DFT results

the reaction MoCp2Cl2* → MoCp2Cl* + Cl* on Mo(110) precovered with 24.0 B per nm² (surface cell area 1.75 nm²) was studied in rev-vdW-DF2 (remark: the search may have missed a lower arrangement of the layer), where its TS Mo···Cl distance (bond cleavage) equals 3.47 Å, its ν‡ (magnitude of the imaginary frequency, fixed slab) equals 34 cm-1, its net QTAIM charge on the adsorbate in the transition state equals -0.08 e and its ZPE(TS) − ZPE(reactant state) equals -0.03 eV.